The (10-10) surface of Pt2CuAl6 (P-3m1) (14.3 Å film) was studied in PBEsol (remark: doubtful: it includes the strain energy of another functional's geometry), where its surface energy equals 1.70 J/m2.
The (100) surface of MgSb2O6 (P42/mnm) (7.0 Å film) was studied in r2SCAN, where its electron affinity equals 6.10 eV.
Within PBEsol, Fe substituting for Ga (site 1 of 2) in InGa2Al3N6 (P3m1) (1 in 6) is found to have a net spin moment of the cell of 4.999 μB and a largest spin moment on one atom of 3.736 μB.
Within PBEsol, the (11-20) surface of CdMnSe2 (R3m) (6.4 Å film) is found to have an ionization potential of 4.76 eV.